## hydroxylated wurtzite ZnO(0001), with 5.6 bridging OH per nm², surface Zn atom (bonded to 3 O, and to N of the adsorbate; 1.1 Å below the adsorbate-free surface's top heavy atom) beside the adsorbed product of the step O-H* + Hf(NMe2)4 → O-Hf(NMe2)3* + HNMe2, coverage 0.92 per nm²
HSE06 ΔSCF on r2SCAN+rVV10 geometries results
remark: its lab check passed, but had no case like this; the slab has an unscreened polarization field; the slab's own field lowers the top's lines by roughly 0.2 eV against the substrate's; its calibration, in a metal, may not carry over; the product may have lower forms
Zn 2p3/2 core-electron binding energy (CEBE) from the adsorbate-free substrate's vacuum level on a scale anchored to one measured line: 1024.28 eV

## clean amorphous InGaZnO4 surface, surface Zn atom (bonded to 3 O, and to Cl of the adsorbate; 1.5 Å below the adsorbate-free surface's top heavy atom) beside intact adsorbed Cl2, adsorbed at an areal density of 0.86/nm²
HSE06 ΔSCF on r2SCAN+rVV10 geometries results
remark: its lab check passed, but had no case like this; one small patch, and a learned potential made the glass; partly dissociated, with a bond stretched by over 18%; its calibration, in a metal, may not carry over; at best metastable, as a reacted form is lower
Zn 2p3/2 core-electron binding energy (CEBE) from the adsorbate-free substrate's vacuum level on a scale anchored to one measured line: 1027.65 eV